Simulation summary

When ZnFe2Zr8 [C2/m, monoclinic] is calculated with DFT (r2SCAN), the resistivity–mean free path product along the worst axis is 33.8 ×10⁻¹⁶ Ω m².
When Bi3La5 [P63/mcm, hexagonal] is calculated with r2SCAN+rVV10, the resistivity–mean free path product along the worst axis is 53.2 ×10⁻¹⁶ Ω m² and the current spin polarization is 41 %.
We ran DFT (r2SCAN) on CuNiLa2 [Amm2, orthorhombic] and found that its resistivity–mean free path product along the worst axis is 16.3 ×10⁻¹⁶ Ω m².
When La4SeBr5 [C2/m, monoclinic] is calculated with r2SCAN+rVV10, the resistivity–mean free path product along the worst axis is 510 ×10⁻¹⁶ Ω m².